Computed values

OH/NH-covered β-Si₃N₄(0001), with 6.0 OH nm⁻² and 6.0 NH nm⁻², reaction O-[C3H9Si]* + Ru(EtCp)2 → O-Ru(EtCp)* + [C3H9Si]EtCp (Ru(EtCp)2 = bis(ethylcyclopentadienyl)ruthenium) at a full inhibitor layer of (dimethylamino)trimethylsilane (bound by SiMe3(NMe2) + H* → SiC3H9* + C2H7N; 2.0 per nm²), 1.50 nm² supercell, gas pressure 10 Pa; transition-state theory on optB88-vdW//r2SCAN+rVV10 (remark: not checked against measurements; from a constrained structure, not a true saddle; the final products' energy is unknown; the slab has a lower form; with estimated vibrations); log10 of the net rate per site in s⁻¹, ignoring competing reactions (150 °C): -54.2; log10 of the net rate per site in s⁻¹, ignoring competing reactions (250 °C): -44.0; log10 of the net rate per site in s⁻¹, ignoring competing reactions (350 °C): -37.2
(001)-oriented monoclinic HfO₂ with an aminated surface of 3.8 NH₂ bridges and 3.8 OH bridges per nm², reaction NH2* + aniline → NHPh* + NH3, 1.06 nm² supercell, gas pressure 10 Pa; transition-state theory on r2SCAN+rVV10 (remark: this method missed its lab check on sticking probabilities; the slab has a lower form); log10 of the net rate per site in s⁻¹, ignoring competing reactions (150 °C): 1.0; log10 of the net rate per site in s⁻¹, ignoring competing reactions (250 °C): 0.7; log10 of the net rate per site in s⁻¹, ignoring competing reactions (350 °C): 0.5; log10 of the net rate per site in s⁻¹, ignoring competing reactions (450 °C): 0.4
clean W(110), reaction Mo(cht)(CO)3 → Mo(cht)(CO)2* + CO* (Mo(cht)(CO)3 = tricarbonyl(cycloheptatriene)molybdenum) at a full inhibitor layer of trimethoxy(propyl)silane (bound by Si(nPr)(OMe)3 → SiC5H13O2* + CH2O* + ½ H2; 2.0 per nm²), 1.48 nm² supercell, gas pressure 10 Pa; transition-state theory on rev-vdW-DF2//r2SCAN+rVV10 (remark: not checked against measurements; from a constrained structure, not a true saddle; the inhibitors move aside, over an unknown barrier; the product can fall back, so it assumes a further step that takes 1 s; with estimated vibrations); log10 of the net rate per site in s⁻¹, ignoring competing reactions (150 °C): -9.7; log10 of the net rate per site in s⁻¹, ignoring competing reactions (250 °C): -10.0; log10 of the net rate per site in s⁻¹, ignoring competing reactions (350 °C): -11.3
clean Cu(111), reaction Ru(EtCp)2 → C14H17Ru* + H* (by C-H scission; Ru(EtCp)2 = bis(ethylcyclopentadienyl)ruthenium) at a full inhibitor layer of methanethiol (bound by MeSH → CH3S* + ½ H2; 6.1 per nm²), 1.48 nm² supercell, gas pressure 10 Pa; transition-state theory on r2SCAN+rVV10 (remark: not checked against measurements; a surface atom is drawn up, over an unknown barrier; an unconfirmed saddle; assumes that the H is carried off; with estimated vibrations); log10 of the net rate per site in s⁻¹, ignoring competing reactions (150 °C): -17.2; log10 of the net rate per site in s⁻¹, ignoring competing reactions (250 °C): -14.0; log10 of the net rate per site in s⁻¹, ignoring competing reactions (350 °C): -11.8
amorphous SiO₂ with 4.1×10¹⁴ OH/cm², reaction Ru(acac)2(CO)2 → Ru(acac)2(CO)* + CO (Ru(acac)2(CO)2 = bis(acetylacetonato)dicarbonylruthenium) at a full inhibitor layer of (dimethylamino)trimethylsilane (bound by SiMe3(NMe2) + H* → SiC3H9* + C2H7N; 2.8 per nm²), 1.45 nm² supercell, gas pressure 10 Pa; transition-state theory on ωB97M-V//r2SCAN+rVV10 (remark: not checked against measurements; a higher saddle may lie on the way; from a constrained structure, not a true saddle; one patch of a glass that a learned potential made; the separated products may be too high; the slab has a lower form; with estimated vibrations); log10 of the net rate per site in s⁻¹, ignoring competing reactions (150 °C): -24.3; log10 of the net rate per site in s⁻¹, ignoring competing reactions (250 °C): -20.4; log10 of the net rate per site in s⁻¹, ignoring competing reactions (350 °C): -17.8
amorphous MoO₃ with 4.1 OH/nm² (model of the native oxide on Mo), reaction C3H9Si* + H2O → C3H10OSi + H* at a full inhibitor layer of (dimethylamino)trimethylsilane (bound by SiMe3(NMe2) + H* → SiC3H9* + C2H7N; 2.7 per nm²), 1.46 nm² supercell, gas pressure 10 Pa; transition-state theory on HSE06-D3(BJ)//r2SCAN+rVV10 (remark: r2SCAN+rVV10 missed its lab check on layers' densities and losses; an approximate top, which may be no true saddle; one patch of a glass that a learned potential made; the loss may only thin the layer; with estimated vibrations); log10 of the net rate per site in s⁻¹, ignoring competing reactions (150 °C): -12.8; log10 of the net rate per site in s⁻¹, ignoring competing reactions (250 °C): -10.2; log10 of the net rate per site in s⁻¹, ignoring competing reactions (350 °C): -8.5; log10 of the net rate per site in s⁻¹, ignoring competing reactions (450 °C): -7.2
bare Mo(110), reaction MoCl5 → MoCl4* + Cl* at a full inhibitor layer of trimethoxy(propyl)silane (bound by Si(nPr)(OMe)3 → SiC5H13O2* + CH2O* + ½ H2; 2.0 per nm²), less one molecule per cell,, 1.54 nm² cell, gas at 10 Pa; transition-state theory on r2SCAN+rVV10 (remark: not checked against measurements; the product can fall back, so it assumes a further step that takes 1 s; with estimated vibrations); log10 of the net rate per site in s⁻¹, ignoring competing reactions (250 °C): -0.6; log10 of the net rate per site in s⁻¹, ignoring competing reactions (400 °C): -0.4; log10 of the net rate per site in s⁻¹, ignoring competing reactions (550 °C): -0.4
bare Ru(0001), reaction Ru(tmm)(CO)3 → C7H5O3Ru* + H* (by C-H scission; Ru(tmm)(CO)3 = tricarbonyl(trimethylenemethane)ruthenium) at a full inhibitor layer of CF3COOH (bound by CF3COOH → C2O2F3* + ½ H2; 6.3 per nm²), 1.57 nm² cell, gas at 10 Pa; transition-state theory on rev-vdW-DF2//r2SCAN+rVV10 (remark: not checked against measurements; a surface atom is drawn up, over an unknown barrier; from a constrained structure, not a true saddle; the final products' energy is unknown; the inhibitors move aside, over an unknown barrier; with estimated vibrations); log10 of the net rate per site in s⁻¹, ignoring competing reactions (150 °C): -85.1; log10 of the net rate per site in s⁻¹, ignoring competing reactions (250 °C): -69.1; log10 of the net rate per site in s⁻¹, ignoring competing reactions (350 °C): -58.2
bare C54-TiSi2(001), reaction Ru(tmm)(CO)3 → Ru(tmm)(CO)2* + CO* (Ru(tmm)(CO)3 = tricarbonyl(trimethylenemethane)ruthenium) at a full inhibitor layer of 3-hexyne (bound by hexyne → C6H9* + H*; 2.6 per nm²), less one molecule per cell,, 1.57 nm² cell, gas at 10 Pa; transition-state theory on r2SCAN+rVV10 (remark: not checked against measurements; other bonds change too; the product can fall back, so it assumes a further step that takes 1 s; the slab has a lower form; with estimated vibrations); log10 of the net rate per site in s⁻¹, ignoring competing reactions (150 °C): 2.3; log10 of the net rate per site in s⁻¹, ignoring competing reactions (250 °C): -1.1; log10 of the net rate per site in s⁻¹, ignoring competing reactions (350 °C): -3.3
amorphous TiO₂ with 4.1×10¹⁴ OH/cm², reaction O-[C4H12NSi]* + Ti(NMe2)4 → O-Ti(NMe2)3* + [C4H12NSi]NMe2* (Ti(NMe2)4 = tetrakis(dimethylamido)titanium) at a full inhibitor layer of bis(dimethylamino)dimethylsilane (bound by SiMe2(NMe2)2 + H* → SiC4H12N* + C2H7N; 2.0 per nm²), 1.46 nm² supercell, gas pressure 10 Pa; transition-state theory on HSE06-D3(BJ)//r2SCAN+rVV10 (remark: not checked against measurements; from a constrained structure, not a true saddle; one patch of a glass that a learned potential made; the product can fall back, so it assumes a further step that takes 1 s; the true top may be higher; with estimated vibrations); log10 of the net rate per site in s⁻¹, ignoring competing reactions (150 °C): -16.1; log10 of the net rate per site in s⁻¹, ignoring competing reactions (250 °C): -16.6; log10 of the net rate per site in s⁻¹, ignoring competing reactions (350 °C): -17.0
bare TiN(100) surface, reaction Ru(EtCp)2 → C14H17Ru* + H* (by C-H scission, on the surface's metal atoms; Ru(EtCp)2 = bis(ethylcyclopentadienyl)ruthenium) at a full inhibitor layer of isopropanol (bound by iPrOH → C3H7O* + ½ H2; 5.0 per nm²), less one molecule per cell,, 1.78 nm² supercell, gas pressure 10 Pa; transition-state theory on r2SCAN+rVV10 (remark: not checked against measurements; assumes that the H is carried off; with estimated vibrations); log10 of the net rate per site in s⁻¹, ignoring competing reactions (150 °C): -17.0; log10 of the net rate per site in s⁻¹, ignoring competing reactions (250 °C): -13.9; log10 of the net rate per site in s⁻¹, ignoring competing reactions (350 °C): -11.8
hydroxylated m-ZrO₂(-111) with 4.5 bridging OH/nm², reaction C4H12NOSi* + H2 → C4H13NOSi + H* at a full inhibitor layer of bis(dimethylamino)dimethylsilane (bound by SiMe2(NMe2)2 + H* → SiC4H12N* + C2H7N; 2.3 per nm²), 1.33 nm² supercell, gas pressure 10 Pa; transition-state theory on r2SCAN+rVV10 (remark: this method missed its lab check on layers' densities and losses; a higher saddle may lie on the way; other bonds change too; with estimated vibrations); log10 of the net rate per site in s⁻¹, ignoring competing reactions (150 °C): -23.1; log10 of the net rate per site in s⁻¹, ignoring competing reactions (250 °C): -16.9; log10 of the net rate per site in s⁻¹, ignoring competing reactions (350 °C): -12.8; log10 of the net rate per site in s⁻¹, ignoring competing reactions (450 °C): -9.9
Si(100)-(2×1):H with one H per dimer atom, reaction Si-H* + Ru(C6H6)(chd) → Si-Ru(C6H6)(chd·H)* (Ru(C6H6)(chd) = (benzene)(1,3-cyclohexadiene)ruthenium), 1.18 nm² supercell, gas pressure 10 Pa; transition-state theory on rev-vdW-DF2//r2SCAN+rVV10 (remark: this method missed its lab check on sticking probabilities; a lower path may exist; the product can fall back, so it assumes a further step that takes 1 s; with estimated vibrations); log10 of the net rate per site in s⁻¹, ignoring competing reactions (150 °C): -11.4; log10 of the net rate per site in s⁻¹, ignoring competing reactions (250 °C): -11.1; log10 of the net rate per site in s⁻¹, ignoring competing reactions (350 °C): -11.7; log10 of the net rate per site in s⁻¹, ignoring competing reactions (450 °C): -12.2
GaN(0001) with 0.75 ML OH + 0.25 ML H₂O on the surface Ga atoms, reaction OH* + BuSH → SBu* + H2O (BuSH = butanethiol), 1.05 nm² supercell, gas pressure 10 Pa; transition-state theory on r2SCAN+rVV10 (remark: this method missed its lab check on sticking probabilities; a lower path may exist; other bonds change too; the polar slab has an unscreened field; the slab has a lower form); log10 of the net rate per site in s⁻¹, ignoring competing reactions (150 °C): -8.2; log10 of the net rate per site in s⁻¹, ignoring competing reactions (250 °C): -7.1; log10 of the net rate per site in s⁻¹, ignoring competing reactions (350 °C): -6.4; log10 of the net rate per site in s⁻¹, ignoring competing reactions (450 °C): -5.8
Cu₂O(100) with 5.6 bridging OH per 100 Å² (model for the native oxide on copper), reaction Ru(tmm)(CO)3 → Ru(tmm)(CO)2* + CO (Ru(tmm)(CO)3 = tricarbonyl(trimethylenemethane)ruthenium) at a full inhibitor layer of acetic acid (bound by AcOH + OH* → C2H3O2* + H2O; 5.6 per nm²), less one molecule per cell,, 1.43 nm² supercell, gas pressure 10 Pa; transition-state theory on r2SCAN+rVV10 (remark: not checked against measurements; with estimated vibrations); log10 of the net rate per site in s⁻¹, ignoring competing reactions (150 °C): -19.6; log10 of the net rate per site in s⁻¹, ignoring competing reactions (250 °C): -16.1; log10 of the net rate per site in s⁻¹, ignoring competing reactions (350 °C): -13.7
amorphous Al₂O₃ with 7.2×10¹⁴ OH/cm², reaction [C5H7O2]* + MoOF4 → F* + [C5H7O2]MoOF3* at a full inhibitor layer of acetylacetone (enol) (bound by Hacac + OH* → C5H7O2* + H2O; 3.6 per nm²), less one molecule per cell,, 1.11 nm² supercell, gas pressure 10 Pa; transition-state theory on optB88-vdW//r2SCAN+rVV10 (remark: not checked against measurements; one patch of a glass that a learned potential made; the product can fall back, so it assumes a further step that takes 1 s; the slab has a lower form; with estimated vibrations); log10 of the net rate per site in s⁻¹, ignoring competing reactions (250 °C): -14.0; log10 of the net rate per site in s⁻¹, ignoring competing reactions (400 °C): -14.1; log10 of the net rate per site in s⁻¹, ignoring competing reactions (550 °C): -14.1
disordered RuO₂/Ru(0001) with 3.8 OH nm⁻², a stand-in for ruthenium's native oxide, reaction Ru(tmm)(CO)3 → Ru(tmm)(CO)2* + CO (Ru(tmm)(CO)3 = tricarbonyl(trimethylenemethane)ruthenium) at a full inhibitor layer of aniline (bound by aniline + OH* → C6H6N* + H2O; 3.8 per nm²), 1.57 nm² supercell, gas pressure 10 Pa; transition-state theory on rev-vdW-DF2//r2SCAN+rVV10 (remark: not checked against measurements; from a constrained structure, not a true saddle; its electronic state is in doubt; one patch of a glass that a learned potential made; the final products' energy is unknown; with estimated vibrations); log10 of the net rate per site in s⁻¹, ignoring competing reactions (150 °C): -47.6; log10 of the net rate per site in s⁻¹, ignoring competing reactions (250 °C): -38.7; log10 of the net rate per site in s⁻¹, ignoring competing reactions (350 °C): -32.7
amorphous Si₂N₂O functionalized with NH₂ at 1.7/nm², OH at 3.4/nm² and NH at 3.4/nm², reaction N-H* + HfCl4 → N-HfCl3* + HCl, 1.18 nm² supercell, gas pressure 10 Pa; transition-state theory on r2SCAN+rVV10 (remark: this method missed its lab check on sticking probabilities; a lower path may exist; includes a surface proton's move; its edge-sharing tetrahedra may be unusually reactive; one patch of a glass that a learned potential made; the slab has a lower form; with estimated vibrations); log10 of the net rate per site in s⁻¹, ignoring competing reactions (150 °C): -6.2; log10 of the net rate per site in s⁻¹, ignoring competing reactions (250 °C): -2.6; log10 of the net rate per site in s⁻¹, ignoring competing reactions (350 °C): -0.4; log10 of the net rate per site in s⁻¹, ignoring competing reactions (450 °C): 0.0